Calculated properties

At the r2SCAN+rVV10 level, RbBC8 (space group P-62m) shows a modulus of elasticity in shear of 64 GPa and a Young's modulus of elasticity of 155 GPa. According to PBEsol, TiIr3O8 (space group P2) has a modulus of elasticity in shear of 78.9 GPa and a Young's modulus of elasticity of 215 GPa. At the r2SCAN level, GeO4Re (space group #65) shows a compression modulus of 255 GPa. According to diffusion Monte Carlo on cohesion (with LDA's fixed nodes, against r2SCAN), zinc-blende BeSe (space group #216) has a diffusion Monte Carlo correction to the cohesive energy of -0.14 eV atom⁻¹. According to r2SCAN+rVV10, AsAuCa (space group #194) has a V/N of 22.0 Å³ per atom. According to r2SCAN, SiBI7 (space group R3) has a calculated band-gap energy of 2.92 eV. At the r2SCAN level, the (331) surface of MgTiNi2 (space group Fm-3m) (no spin) shows a vacuum work function of 3.96 eV. At the r2SCAN+U level, CrCuF6Sr (space group #163) shows a formation energy from the elements of -2.98 eV atom⁻¹. According to r2SCAN, Be3Mn (space group #166) has a compression modulus of 111 GPa. At the r2SCAN level, PtRh5 (space group #65) shows a V/N of 14.0 Å³ per atom. According to r2SCAN+rVV10, CrNbO7Y (space group #14) has a calculated Eg (direct) of 3.02 eV. At the r2SCAN level, Ga2LaO6Y (space group #15) shows a formation energy from the elements of -2.89 eV atom⁻¹. According to r2SCAN+U, Cu2MnIn2V4O16 (space group C2/m) (remark: the magnetic order is undecided) has a net magnetization of 0.12 μB/atom. At the r2SCAN level, GaH4Na (space group #63) shows a modulus of elasticity in shear of 9 GPa and a Young's modulus of elasticity of 22 GPa. According to r2SCAN+rVV10, MnSb2Zn (space group #14) has a formation energy from the elements of -0.03 eV atom⁻¹. At the r2SCAN level, Ag2CuHf (space group #59) shows a volumetric mass density of 11.31 g/cc, a formation energy ΔEcp relative to the most competing phases of 39 meV per atom, an E_coh per atom of 4.06 eV atom⁻¹ and a N(EF) of 0.52 per eV per atom. At the r2SCAN level, N4Ti3V (space group #194) shows a modulus of elasticity in shear of 178 GPa and a Young's modulus of elasticity of 438 GPa. At the r2SCAN level, C6La8Rh13 (space group #1) (non-spin-polarized) shows a volumetric mass density of 8.68 g/cc, an E_coh per atom of 5.91 eV atom⁻¹ and a N(EF) of 0.495 per eV per atom. According to r2SCAN+U, NaNiO4P (space group #43) has a volumetric mass density of 3.87 g/cc and a formation energy ΔEcp relative to the most competing phases of 49 meV per atom. According to r2SCAN, Ba3P3Ru (space group #1) has a net magnetization of 0.00 μB/atom. At the r2SCAN+U level, CFeO4Tl (space group #129) shows a maximum magnetic moment on an individual atom of 3.74 μ_B, a Js of 0.00 T and a FM stabilisation energy against the most favourable competing order of -13 meV per magnetic atom. According to r2SCAN, B4Be23Fe4 (space group #166) has a modulus of elasticity in shear of 164 GPa and a Young's modulus of elasticity of 369 GPa. According to r2SCAN+D4, the (10-14) surface of GaSbPo2 (space group R-3m) has a vacuum work function of 4.09 eV. At the r2SCAN level, GeV2O4 (space group Fd-3m) shows a compression modulus of 193 GPa.